According to r²SCAN+rVV10, the etch step (*Ge)2SiCl2 + Cl(g) → (*Ge)SiCl3 + *Ge• (Cl• breaking the Si-Ge back bond, from the Si side; once the site has reacted with 1 Cl2; Ge in place of two of the site's Si neighbours) on dimer-reconstructed Si(100)-(2×1) surface with each dimer atom capped by one Cl (1.18 nm² surface cell) (remark: includes the strain of a crowded layer; the saddle may be that of another motion) has a zero-point correction to the activation barrier (from the adsorbed state) of 0.00 eV.